DFT results

| compound | space group | system | theory | remark | result | experimental value |
|---|---|---|---|---|---|---|
| alpha-nickel sulphide | #194 | uniaxial strain ∥ [1-100]: +2% | PBE | doubtful | mean magnitude of the group velocity on the Fermi surface 3.453 10⁵ m/s | - |
| B2 MnPd | #221 | - | PBEsol | not the ground state; doubtful | mean magnitude of the group velocity on the Fermi surface 4.861 10⁵ m/s | - |
| hexagonal Mg2Bi | #191 | - | r²SCAN | - | mean magnitude of the group velocity on the Fermi surface 9.731 10⁵ m/s | - |
| hexagonal NiCuAl2 | #187 | using the AgCuAl2 cell parameters | PBE | doubtful | mean magnitude of the group velocity on the Fermi surface 5.647 10⁵ m/s | - |
| rhombohedral EuTlSSe | #160 | using the YbTlSSe cell parameters | r²SCAN | - | mean magnitude of the group velocity on the Fermi surface 2.014 10⁵ m/s; highest spin magnetic moment among all atomic sites 6.206 μB | - |
| hexagonal CuNi | #187 | pressure: 2.5 GPa | LDA (VWN) | - | mean magnitude of the group velocity on the Fermi surface 3.337 10⁵ m/s | - |
| TaSi | P63/mmc | at 1.5 GPa | r²SCAN | doubtful | mean magnitude of the group velocity on the Fermi surface 4.101 10⁵ m/s | - |
| AgCuSn | P3m1 | - | LDA | doubtful | mean magnitude of the group velocity on the Fermi surface 9.845 10⁵ m/s | - |
| trigonal Ag2AuSn | #156 | using the Ag2CuSn cell parameters | r²SCAN | - | mean magnitude of the group velocity on the Fermi surface 10.34 10⁵ m/s | - |
| hexagonal manganese monotelluride (MnTe) | #194 | pressure: 6 GPa | revPBE | - | mean magnitude of the group velocity on the Fermi surface 2.714 10⁵ m/s; highest spin magnetic moment among all atomic sites 3.055 μB | MnTe (NiAs type, P63/mmc) at ambient pressure: ordered moment 5 μB (for Mn) |
| cubic Au3As | #221 | - | PBEsol | doubtful | mean magnitude of the group velocity on the Fermi surface 8.903 10⁵ m/s | - |
| hexagonal zirconium(III) nitride (ZrN) | #194 | uniaxial strain ∥ [11-20]: -1.5% | LDA | doubtful | mean magnitude of the group velocity on the Fermi surface 4.817 10⁵ m/s | - |
| WC-type vanadium(III) nitride | #187 | - | PBE | - | mean magnitude of the group velocity on the Fermi surface 2.436 10⁵ m/s; energy relative to the rock-salt phase -195.7 meV per atom | - |
| hcp Mg | P63/mmc | at 6 GPa | PBE | - | mean magnitude of the group velocity on the Fermi surface 10.07 10⁵ m/s | - |
| antifluorite dimagnesium plumbide | - | - | vdW-DF2 | - | mean magnitude of the group velocity on the Fermi surface 6.406 10⁵ m/s | - |
| Ag3Pt | Pm-3m | +2.25% biaxial strain in the (001) plane | PW91 | - | mean magnitude of the group velocity on the Fermi surface 8.799 10⁵ m/s; strain energy per atom 3.655 meV per atom; mean in-plane normal stress in the tension-positive convention 1.699 GPa | - |
| Co2GaSn | P4/mmm | at 9 GPa | PBEsol | - | mean magnitude of the group velocity on the Fermi surface 4.345 10⁵ m/s; highest spin magnetic moment among all atomic sites 0.681 μB | - |
| hcp Ru | P63/mmc | - | SCAN | doubtful | mean magnitude of the group velocity on the Fermi surface 6.894 10⁵ m/s | - |
| orthorhombic ordered Hf0.5Ti0.5Si | #65 | - | revTPSS | doubtful | mean magnitude of the group velocity on the Fermi surface 3.980 10⁵ m/s | - |
| cubic TiRh3 | #221 | - | rSCAN | doubtful | mean magnitude of the group velocity on the Fermi surface 4.219 10⁵ m/s | - |
| NiAs-type zirconium monotelluride | #194 | - | PBEsol | doubtful | mean magnitude of the group velocity on the Fermi surface 3.400 10⁵ m/s | - |
| FeCoPtNi | Pmmm | -0.75% uniaxial strain along [010] | RPBE | doubtful | mean magnitude of the group velocity on the Fermi surface 3.833 10⁵ m/s | - |
| cubic wolfram (W) | #229 | - | PBEsol | - | mean magnitude of the group velocity on the Fermi surface 8.128 10⁵ m/s | - |
| Sb | Pm-3m | - | r2SCAN+rVV10 | - | mean magnitude of the group velocity on the Fermi surface 16.23 10⁵ m/s | - |
| cubic MnPt3 | #221 | using the MnCo3 cell parameters | r2SCAN+rVV10 | doubtful | mean magnitude of the group velocity on the Fermi surface 5.526 10⁵ m/s | - |
| HfN | P63/mmc | at 15 GPa | LDA | doubtful | mean magnitude of the group velocity on the Fermi surface 5.220 10⁵ m/s | - |
| Co2FeTl | Fm-3m | - | r2SCAN+rVV10 | - | mean magnitude of the group velocity on the Fermi surface 3.973 10⁵ m/s; highest spin magnetic moment among all atomic sites 3.032 μB | - |
| Eu2SSe | R-3m | - | r2SCAN+rVV10 | - | mean magnitude of the group velocity on the Fermi surface 1.498 10⁵ m/s; highest spin magnetic moment among all atomic sites 6.530 μB | - |
| hexagonal tantalum(III) nitride (TaN) | #194 | - | PBE | doubtful | mean magnitude of the group velocity on the Fermi surface 4.805 10⁵ m/s | - |
| tetragonal lithium monoarsenide (LiAs) | #123 | - | PBE | doubtful | mean magnitude of the group velocity on the Fermi surface 12.83 10⁵ m/s | - |
| NiMo2 | I4/mmm | on the lattice of TiMo2 | LDA | doubtful | mean magnitude of the group velocity on the Fermi surface 1.973 10⁵ m/s | - |
| hexagonal titanium(III) nitride (TiN) | #194 | - | vdW-DF-C09 | doubtful | mean magnitude of the group velocity on the Fermi surface 3.694 10⁵ m/s | - |